Calculated properties

According to DFT-HSE06, a pair made of a zirconium-on-lanthanum substitution and an yttrium-on-lanthanum substitution in A-La2O3 (charge 0, spin 1/2, about Cs symmetry, nucleus: La with 7 O at 2.38 to 2.68 Å, 4.0 Å from the atom with the most spin, mean of 2 alike) (remark: this charge is never the stable one; the isotropic part lacks core polarization) has a ¹³⁹La isotropic hyperfine coupling constant of 16.5 MHz and a ¹³⁹La dipolar hyperfine term A_dip (A∥ = A_iso + 2A_dip) of 0.43 MHz.